Q: What does r2SCAN give for LaCoSb2 (I4/mmm)?
A: The N(E_F) is 0.37 per eV per atom.

Q: What does r2SCAN give for CaZr4Pd5 (P4/mmm)?
A: The N(E_F) is 0.77 per eV per atom.

Task: estimate the r²SCAN+rVV10 result for Y2NiTe (R3m).
Answer: N(E_F) 0.32 per eV per atom

Task: estimate the r2SCAN result for C49 ZrSi2.
Answer: N(E_F) 0.21 per eV per atom

Task: estimate the r2SCAN result for ZnIn3Sn (P2_1/c).
Answer: N(E_F) 0.40 per eV per atom

Task: estimate the r2SCAN result for ScMn2GeC (Cmcm).
Answer: N(E_F) 0.36 per eV per atom

Q: What does r2SCAN give for Ta4NbRu5 (P4/mmm)?
A: The N(E_F) is 0.75 per eV per atom.

Q: What does r2SCAN give for CuS2 (Pa-3)?
A: The N(E_F) is 0.48 per eV per atom.

Task: estimate the r2SCAN result for Tm2Au2In (P4/mbm).
Answer: N(E_F) 0.50 per eV per atom

Task: estimate the r2SCAN result for Rb6Ag2O (P6_3mc).
Answer: N(E_F) 0.40 per eV per atom

Q: What does r2SCAN give for HfZr7 (Immm)?
A: The N(E_F) is 1.01 per eV per atom.

Task: estimate the r2SCAN result for Ta3PdAg (I4mm).
Answer: N(E_F) 0.53 per eV per atom

Q: What does r2SCAN give for CaAuGa2 (Cmcm)?
A: The N(E_F) is 0.27 per eV per atom.

Task: estimate the r2SCAN result for Ca5Al9 (R-3m).
Answer: N(E_F) 0.45 per eV per atom

Task: estimate the r2SCAN result for Y3HfAl8 (P3m1).
Answer: N(E_F) 0.43 per eV per atom

Task: estimate the r2SCAN result for Ba3Pd4Zn2 (C2/m).
Answer: N(E_F) 0.45 per eV per atom

Q: What does r2SCAN give for Ca2Mg3 (P4/mmm)?
A: The N(E_F) is 0.68 per eV per atom.

Task: estimate the r²SCAN+U result for KNp2Cl8 (P-1).
Answer: N(E_F) 0.42 per eV per atom

Task: estimate the r2SCAN result for Y2Cu3AuGe4 (P-4m2).
Answer: N(E_F) 0.36 per eV per atom

Q: What does r2SCAN give for CaY3Co (Pm-3m)?
A: The N(E_F) is 1.24 per eV per atom.

Task: estimate the r2SCAN result for SrLaRhO4 (I4mm).
Answer: N(E_F) 0.044 per eV per atom

Q: What does r2SCAN give for La4Ni2Ag (Cmcm)?
A: The N(E_F) is 0.80 per eV per atom.

Task: estimate the r2SCAN result for B2 TiNi.
Answer: N(E_F) 1.23 per eV per atom

Q: What does r2SCAN give for SmCuSi (P6_3/mmc)?
A: The N(E_F) is 0.45 per eV per atom.

Task: estimate the r2SCAN result for Zr2CuAg (P4mm).
Answer: N(E_F) 0.56 per eV per atom

Q: What does r2SCAN give for Zr3Rh2Zn (P4/mmm)?
A: The N(E_F) is 0.71 per eV per atom.

Q: What does r2SCAN give for La2YAg2Al7 (R-3m)?
A: The N(E_F) is 0.33 per eV per atom.

Q: What does r2SCAN give for SrRu4B4 (P4_2/n)?
A: The N(E_F) is 0.78 per eV per atom.

Task: estimate the r2SCAN result for Zr2VAg (P4/mmm).
Answer: N(E_F) 0.78 per eV per atom

Task: estimate the r2SCAN result for SrNi2Si2 (Cmcm).
Answer: N(E_F) 0.35 per eV per atom

Task: estimate the r2SCAN result for Pd6Si5 (P2_1/m).
Answer: N(E_F) 0.19 per eV per atom

Q: What does r²SCAN+U give for BaLaMn2O6 (P4/mmm)?
A: The N(E_F) is 0.094 per eV per atom.